DFT results

crystal & symmetry & system & method & maximum atomic displacement in the host lattice [Å] \\
\hline
KIBr6 & P-1 & neutral Br vacancy (next to 1 I), 24-atom cell & r²SCAN & 0.383 \\